SrCu2SiS4 (I-42m), In substituting for Si, 1 in 4 | r2SCAN (remark: doubtful) | net magnetic moment of the simulation cell (spin only): 0.926 Bohr magnetons
hcp Fe, substitutional silicon (Si_{Fe}), 1 in 36 | PBEsol (remark: doubtful: the cells may be in different spin or electronic states, so their differences needn't come from the stated change) | net magnetic moment of the simulation cell (spin only): 3.511 Bohr magnetons
monoclinic GeCu2O4 (C2/c, monoclinic), zinc dopant on a germanium site (Zn_{Ge}), 1 in 4 | r2SCAN | net magnetic moment of the simulation cell (spin only): 0.001 Bohr magnetons | largest local magnetic moment (spin contribution): 0.535 Bohr magnetons
InGaZnO4 (R3m), Sr substituting for In, 1 in 4 | PBEsol | net magnetic moment of the simulation cell (spin only): 0.999 Bohr magnetons | largest local magnetic moment (spin contribution): 0.073 Bohr magnetons
rhombohedral FeLa2LiO6 (R-3, rhombohedral), gold dopant on a lithium site (Au_{Li}), 1 in 4 | PBEsol (remark: not the ground state) | net magnetic moment of the simulation cell (spin only): 12 Bohr magnetons | largest local magnetic moment (spin contribution): 2.210 Bohr magnetons
B4PAs2Sb (Pmm2), neutral P vacancy, 32-atom cell | vdW-DF-cx (remark: doubtful) | net magnetic moment of the simulation cell (spin only): 0.498 Bohr magnetons | largest local magnetic moment (spin contribution): 0.082 Bohr magnetons
cubic CuAu3 (Pm-3m, cubic), vanadium dopant on a gold site, 1 in 24 | PBEsol (remark: doubtful) | net magnetic moment of the simulation cell (spin only): 3.148 Bohr magnetons
thortveitite-type Mn2P2O7 (C2/m), Au substituting for Mn, 1 in 8 | PBEsol (remark: not the ground state) | net magnetic moment of the simulation cell (spin only): 34 Bohr magnetons | largest local magnetic moment (spin contribution): 4.272 Bohr magnetons
monoclinic Cd3Mg2STe4 (Cm, monoclinic), copper dopant on a cadmium site (Cu_{Cd}) (site 1 of 3), 1 in 9 | HSE06 (remark: doubtful) | net magnetic moment of the simulation cell (spin only): 0.500 Bohr magnetons | largest local magnetic moment (spin contribution): 0.099 Bohr magnetons
Li4Ca2MgSi2N6 (C2/m), Bi substituting for Si, 1 in 4 | r2SCAN | net magnetic moment of the simulation cell (spin only): 1 Bohr magnetons | largest local magnetic moment (spin contribution): 0.249 Bohr magnetons
tetragonal Cu2SrO2 (I4_1/amd, tetragonal), iridium dopant on a strontium site (Ir_{Sr}), 10% Ir | r2SCAN | net magnetic moment of the simulation cell (spin only): 3 Bohr magnetons
Pd2In3 (P-3m1), Mn substituting for Pd, 1 in 12 | HISS | net magnetic moment of the simulation cell (spin only): 4.436 Bohr magnetons | largest local magnetic moment (spin contribution): 4.532 Bohr magnetons
monoclinic ScYO4 (Cm, monoclinic), titanium dopant on an yttrium site (Ti_{Y}), 25% Ti | r2SCAN+rVV10 | net magnetic moment of the simulation cell (spin only): 1 Bohr magnetons | largest local magnetic moment (spin contribution): 0.228 Bohr magnetons
trigonal Pt2Sn2TiSe10 (P3m1, trigonal), neutral vacancy on the tin sublattice (V_{Sn}) (site 1 of 2), 45-atom cell | r2SCAN+rVV10 (remark: doubtful) | net magnetic moment of the simulation cell (spin only): 0.168 Bohr magnetons | largest local magnetic moment (spin contribution): 0.062 Bohr magnetons
3R-GaSe, cobalt dopant on a selenium site (Co_{Se}) (site 2 of 2), 1 in 14 | rVV10 (remark: doubtful: the moment doesn't fit the electron count, so bands are partly filled on this k-mesh) | net magnetic moment of the simulation cell (spin only): 0.844 Bohr magnetons | largest local magnetic moment (spin contribution): 0.980 Bohr magnetons
Cu3Au-type Mn3Ge, tin dopant on a manganese site (Sn_{Mn}), 1 in 24 | r2SCAN (remark: doubtful) | net magnetic moment of the simulation cell (spin only): 73.01 Bohr magnetons